DFT results

When a Zn atom (bonded to 4 O at 1.88 to 2.15 Å) in amorphous InGaZnO4 of low density (5.53 g/cm³) (defect-free, quenched sample 4) is calculated with r2SCAN with semicore states (remark: such values missed their lab check; a learned potential made the glass), the ⁶⁷Zn NQCC (C_Q) is 34.6 MHz.

We ran ωB97M-V/SMD//B3LYP-D4 on the aqueous cleavage of the Si-N bond of Si(NHSiH3)2F-NHSiH3 (a cluster model of silicon nitride) by water (helped by NH4⁺) (with 3 extra explicit water molecules and 1 M etchant, via an associative route) (remark: this method missed its lab check) and found that its relative Gibbs energy of the pre-reactive complex (25 °C, separated reactants as zero) is 30.8 kJ mol⁻¹, its Gibbs free energy of the first transition state (Si-O bond formation) relative to the separated reactants at 25 °C is 56.2 kJ mol⁻¹, its G_rel of the 1st intermediate (adduct, T = 25 °C, referenced to separated reactants) is 44.2 kJ mol⁻¹, its ΔG(separated reactants → adduct Int2) at 25 °C is 69.3 kJ mol⁻¹, its Gibbs energy ΔG at 25 °C of the third intermediate (an adduct) referenced to infinitely separated reactants is 70.0 kJ mol⁻¹ and its G(INT4, adduct) − G(separated reactants) at 25 °C is 17.3 kJ mol⁻¹.

We ran optB88-vdW//rev-vdW-DF2 on Mo(110) with adsorbed MoO₂I (remark: the same calculation in rev-vdW-DF2 missed its lab check on binding energies; a bond is so stretched that an adsorbate may be little more than its pieces; some starts fell apart, so it may be short-lived) and found that its Gibbs free energy change on adsorption (harmonic) at 200 °C and 10 Pa is -4.70 eV, its Gibbs free energy change on adsorption (harmonic) at 300 °C and 10 Pa is -4.39 eV and its Gibbs free energy change on adsorption (harmonic) at 400 °C and 10 Pa is -4.08 eV.

When charge-compensated Sr-doped tetragonal ZrO₂ (P42/nmc) with Sr on 3.12% of cation sites and vacancies on 1.56% of O sites (coherent with the (001) plane of the polar phase at -3% biaxial strain, in its own most stable orientation, one SQS supercell (Zr₃₁SrO₆₃)) is calculated with r2SCAN+rVV10 (remark: this method missed its lab check), the energy difference from the polar Pca2_1 film, E − E_film(Pca2_1) is -9.0 meV per formula unit.

We ran rev-vdW-DF2 on MoOCl₄/NiSi(010), clean surface, Pnma setting (b shortest) (adsorbed as the whole molecule, 0.89 per square nanometre) (remark: may include a relaxation of the slab itself; the thin slab distorts; the surface is metastable, as it has a lower form; at best metastable, as a reacted form is lower in r2SCAN+rVV10) and found that its closest bonding distance of adsorbate O to surface Si is 1.68 angstrom.

When the removal of one surface atom as H2O(g) on hydroxylated bixbyite In2O3(111), with 3.4 bridging OH per nm², after adsorbing 0.6 HF per nm² (1.78 nm² cell) is calculated with RPBE//r2SCAN+rVV10 (remark: not checked against measurements; an upper bound), the lowest removal energy found among the sites, with any ligands supplied by the surface is 0.86 eV.

When the aqueous equilibrium [Sn(OH)(H2O)3]⁺ ⇌ [Sn(OH)2(H2O)] + H2O + H⁺ is calculated with LC-ωPBE-D3(BJ)/SMD//B3LYP-D4 with no outer waters and a literature proton hydration energy (remark: the same calculation in ωB97M-V/SMD missed its lab check; the method's mean absolute error on like measurements is 4.1 log units), the ionisation constant pKa at 25 °C is 3.2.

When ThCr2Si2-type Co₂ScSi₂ (r2SCAN lattice parameters and atomic positions) is calculated with r2SCAN + Boltzmann transport with a constant mean free path (remark: not checked against measurements), the [ρ(B) − ρ(0)]/ρ(0) (orbital, B ⊥ J, mean of three axes, Bλ = 100 T nm) is 0.36 %, the [ρ(B) − ρ(0)]/ρ(0) (orbital, B ⊥ J, mean of three axes, Bλ = 1000 T nm) is 14 %, the orbital LMR at B × MFP = 100 T nm (mean of three axes) is 0.16 % and the orbital LMR at B × MFP = 1000 T nm (mean of three axes) is 9.0 %.

When the etch step (*O)2SiF2 + CHF3(g) → (*O)SiF3 + *OCHF2 (CHF3 breaking the Si-O back bond; once the site has reacted with 1 HF) on α-cristobalite SiO2(101) with 4.9 F per nm² (1.63 nm² cell) is calculated with HSE06-D3(BJ)//r2SCAN+rVV10 (remark: not checked against measurements), the adsorption energy E_ads before reaction (negative = exothermic) is -0.18 eV, the reaction energy ΔEr (product relative to isolated reactants) is 0.25 eV and the E(product) − E(separated reactants) at the best site found is 0.00 eV.

We ran r2SCAN+rVV10 on the etch step (*Ge)(*GeH)2GeH + H2O(g) → (*Ge)(*GeH)2Ge(OH) + H2(g) (H2O replacing H) on Ge(110) with a monolayer of H (one on each outermost Ge atom) (1.36 nm² surface cell) and found that its ZPE correction to the activation energy from the adsorbed state is -0.10 eV, its zero-point energy correction to the TS energy with respect to the isolated reactants is -0.07 eV, its ΔE_ZPE of adsorption into the pre-reaction state is 0.03 eV and its ZPE correction to the reaction energy (separated reactants → separated products) is -0.15 eV.

We ran PBE0-D3(BJ)/SMD//B3LYP-D4 with no outer waters on the aqueous equilibrium [Ni(H2O)6]²⁺ + C5H5N ⇌ [Ni(C5H5N)(H2O)5]²⁺ + H2O (ligand, in any protonation state: pyridine) (remark: the same calculation in ωB97M-V/SMD missed its lab check; the method's mean absolute error on like measurements is 8.8 log units) and found that its log K for binding at 25 °C is 3.9.

We ran hybrid DFT (HSE06) on an O self-interstitial in zinc oxide (most favourable atomic arrangement for each defect charge) (remark: not checked against measurements) and found that its minimum principal component of the elastic dipole tensor, charge state +1, Fermi level at the valence band maximum (positive for expansion) is 11.1 eV, its elastic dipole tensor, middle principal component, q = +1, EF at VBM, positive if the defect expands the lattice is 12.9 eV and its largest principal value of the elastic dipole tensor in charge state +1 with the Fermi level at the VBM (positive for lattice expansion) is 15.4 eV.

When an O atom (bonded to 2 In and 2 Ga; to 1 In and 2 Ga without the defect; 3.86 Å from the defect) at an O vacancy holding one H (charge +1; as H on metal; the missing O was bonded to 3 Ga; nearest metals Ga at 2.0 Å, Ga at 2.2 Å, Ga at 2.7 Å, Ga at 3.0 Å and Ga at 3.3 Å) in non-crystalline In-Ga oxide of metal composition In:Ga = 1:5 is calculated with DFT (r2SCAN) (remark: not checked against measurements; a learned potential made the glass; includes a lasting rearrangement of the glass; without the cell's charged background, about 0.2 eV higher per unit of positive charge; with the core hole its sign may differ), the initial-state O 1s core-level shift (CLS) from the mean O binding energy in the defect-free film is 0.52 eV and the O 1s binding energy shift without final-state effects, relative to the same atom in the absence of the defect is 0.16 eV.

When a free-standing (110) film of 8 cation layers cut from cubic (Fm-3m) HfO2 (with 3 H2O taken up on each face per 36 Å² cell) is calculated with one-shot HSE06 on r2SCAN+rVV10 orbitals and geometries (remark: the same calculation in r2SCAN+rVV10 missed its lab check; the film left that phase as it relaxed, and what it became depends on the search; rough, as the bare film leaves this phase), the E_ads per H₂O on the clean slab (negative if exothermic) is -1.468 eV.

When cubic SiC (3C, F-43m) doped with 4.5×10²⁰ cm⁻³ Sn (0.926% of the C sites) (periodic dopants in charge state q = 0, undoped lattice parameters from r2SCAN, w/o SOC) is calculated with LAK on r2SCAN geometries (remark: not checked against measurements), the CB velocity ratio (doped/undoped, corrected for zone folding, at the EF expected for 1 e⁻ per dopant) is 1.01, the unfolded conduction-band spectral weight at the Fermi level expected for one electron per dopant is 88 %, the Sn character of the conduction band at the Fermi level corresponding to one electron per dopant is 2.2 % and the pre-doping CB weight on the replaced atom at EF for 1 e⁻ per dopant is 0.2 %.

When a C atom (bonded to H and 2 C, and to Ru of the surface; one of 2 alike) of intact adsorbed CoCp2 on bare RuAl (110) substrate (surface coverage 1.00 nm⁻²) is calculated with PBEsol ΔSCF on r2SCAN+rVV10 geometries (remark: its lab check passed, but had no case like this; partly dissociated, with a bond stretched by over 18%; at best metastable, as a reacted form is lower), the C 1s core-level binding energy relative to EF (calibrated against one experimental peak) is 284.08 eV.

We ran harmonic transition-state theory on RPBE//rev-vdW-DF2 on the elementary step AlH(CH₃)* + * → Al(CH₃)* + H* on Al₃Ta(110) with Al termination and found that its log10(kf/s⁻¹) at 200 °C is 7.1, its log10(kf/s⁻¹) at 300 °C is 8.3 and its log10(kf/s⁻¹) at 400 °C is 9.2.

We ran DFT (r2SCAN) on the calcium vacancy defect on the Ca-terminated (111) surface of Al₂Ca (Strukturbericht C15) (terminating atoms displaced, lowest energy found at the periodicity of the truncated bulk) (remark: this method missed its lab check on pure metals' adatoms; this form of the face wouldn't be stable in equilibrium) and found that its migration barrier is 0.50 eV.

We ran scalar-relativistic Hartree-Fock on the He–I pair (neutral atoms, isolated) (lowest state found, E(AB) − E(A) − E(B)) (remark: not checked against measurements) and found that its interaction potential at an internuclear distance of 0.35 Å is 644.0 eV, its interaction potential at an internuclear distance of 0.4 Å is 463.5 eV, its interaction potential at an internuclear distance of 0.45 Å is 345.2 eV, its interaction potential at an internuclear distance of 0.5 Å is 264.4 eV, its interaction potential at an internuclear distance of 0.6 Å is 162.4 eV and its interaction potential at an internuclear distance of 0.7 Å is 101.5 eV.

We ran r2SCAN with spin–orbit coupling + Boltzmann transport with a constant mean free path on Co₂MoB₄ in Immm, orthorhombic (r2SCAN-relaxed structure, a < b < c) (remark: not checked against measurements) and found that its [ρ(B) − ρ(0)]/ρ(0) (orbital, B ⊥ J, mean of three axes, Bλ = 100 T nm) is 0.74 %, its [ρ(B) − ρ(0)]/ρ(0) (orbital, B ⊥ J, mean of three axes, Bλ = 1000 T nm) is 25 %, its orbital LMR at B × MFP = 100 T nm (mean of three axes) is 0.31 % and its orbital LMR at B × MFP = 1000 T nm (mean of three axes) is 11 %.

When the splitting of surface-bound SiClCH₃ into surface-bound CH₃ and SiCl on the Si-terminated (210) face of TiSi (b shortest, a longest) is calculated with r2SCAN+rVV10//rev-vdW-DF2 (remark: the same calculation in rev-vdW-DF2 missed its lab check), the forward activation barrier from the adsorbed reactant is 1.45 eV.

We ran rev-vdW-DF2 on the reaction CH3CH2CH2C* → CH3CH2CHC* + H* on Ru(0001) (remark: this method missed its lab check) and found that its forward activation barrier from the adsorbed reactant is 0.32 eV.

When CH3 adsorbed on bare Si(100), with buckled dimers (p(2×2)) (coverage 0.85 per nm², intact) is calculated with r2SCAN+rVV10 (remark: this method missed its lab check), the adsorption energy (negative if bound) is -3.11 eV.

When splitting of chemisorbed SiCl₃F into adsorbed SiCl₂F and a chlorine adatom on Si-terminated WSi₂(112) with the tetragonal structure is calculated with rev-vdW-DF2 (remark: this method missed its lab check; DFT didn't follow the whole path; the saddle is mainly another motion than the bond's breaking), the forward activation barrier from the adsorbed reactant is 0.33 eV and the ETS − E(gas-phase reactant) is -0.07 eV.

We ran DFT (r2SCAN) on interstitial H near the interface of amorphous ZrO2 on amorphous Al2O3 (0.6 Å into the amorphous Al2O3 from interface 1, bonded to 1 O at charge +1, bonded to 2 Zr at charge -1) (remark: one site in one model; one charge is only metastable; the same calculation in HSE06 missed its lab check) and found that its defect level (+1/0) above EV of a-ZrO₂ is 4.45 eV.

We ran CCSD(T)//ωB97X-D3(BJ) on gaseous AlH2(NHMe) (name: dihydrido(methylamido)aluminium) (remark: not checked against measurements) and found that its adiabatic ionization energy (AIE) is 8.74 eV.

When Bi incorporated on the P sublattice in Al₃GaP₄ in P-43m, cubic (alloy with an ordered atomic arrangement) is calculated with r2SCAN with HSE06 band edges (remark: spin-orbit coupling matters here, and is left out), the (+/0) CTL above the VBM is 0.31 eV and the (+/0) CTL below the CBM is 1.99 eV.

When the aqueous SiH₂(SiH₃)–F + H₃O⁺ acid hydrolysis reaction (Si–F cleavage, cluster model of Si following a halogen etch) (with 3 extra explicit water molecules and 1 M etchant, via an associative route) is calculated with ωB97M-V/SMD//B3LYP-D4 (remark: this method missed its lab check; probably too high, as the hydronium must stay beside the bond), the ΔE‡_elec(gas) contribution to ΔG‡ (25 °C) is 26.3 kJ mol⁻¹, the solvation contribution to the Gibbs free energy of activation (implicit solvent, 25 °C) is -1.5 kJ mol⁻¹, the ZPE correction to the activation free energy at 25 °C is 0.4 kJ mol⁻¹, the thermal correction to ΔH‡ at 25 °C (ZPE not included) is 0.0 kJ mol⁻¹ and the entropic contribution (−TΔS‡) to the Gibbs free energy of activation at 25 °C is 47.2 kJ mol⁻¹.

When the dissociation of an isolated GeHF₃ molecule into GeF₃ and H⁻ upon capture of a free electron is calculated with B2GP-PLYP-D3(BJ)//ωB97X-D3(BJ) (remark: not checked against measurements), the 0 K thermochemical threshold energy is 3.07 eV.

We ran r2SCAN-D4/SMD//B3LYP-D4 on Si–N bond scission by N(CH₃)₄⁺/OH⁻ in water for the Si(NH₂)₃-NHSiH₃ cluster model of silicon nitride (associative mechanism, 3 additional explicit waters, preformed etchant complex at 1 mol/L) (remark: this method missed its lab check; in ωB97M-V/SMD it lies below a neighboring minimum, so is no barrier from that side) and found that its relative Gibbs energy of the third transition state (hydrogen transfer, 25 °C, separated reactants = 0) is 49.4 kJ mol⁻¹ and its ΔG‡ of TS4 (H transfer) measured from the separated reactants at 25 °C is 49.3 kJ mol⁻¹.

We ran ωB97X-D3(BJ) on gaseous CrO⁺ (quartet, cation of: chromium monoxide) and found that its Hirshfeld partial charge on chromium is 1.24 e, its Hirshfeld partial charge on oxygen is -0.24 e, its Hirshfeld spin population on the Cr atom is 3.26 and its Hirshfeld spin population on the O atom is -0.26.

When a Pca2_1 ZrO₂ (010) slab in vacuum (6 cation layers) (polar c axis, 1 NH substituting for O per face in a 27 Å² surface cell) is calculated with one-shot HSE06 on r2SCAN+rVV10 orbitals and geometries (remark: this method missed its lab check; sensitive to the arrangement of H; the k-mesh can miss a band edge), the ionisation energy from the bulk band edge (mean of both faces) is 7.56 eV.